DFT results

AlBr3 (R-3) by HSE06+D3 → net magnetization 0.00 μB per atom